Simulation summary

Task: estimate the a mean-field microkinetic model on rev-vdW-DF2 (worse than guessing on published processes) result for thermal ALD of Mo on Mo(110) from MoCp(CO)2(NO), then O3, then H2 (doses: 10 Pa for 2 s then 100 Pa for 10 s then 100 Pa for 10 s, with 5 s purges) (remark: this model missed its lab check; the model has no sink for the precursor's carbon, so any that stays limits growth; saturation is unsure, as dense layers rebuild the surface; by-products leave only because the model's crowding weakens their binding; self-limited growth).
Answer: net number of Mo atoms deposited per unit area per cycle at 300 °C 0.93 atoms/nm²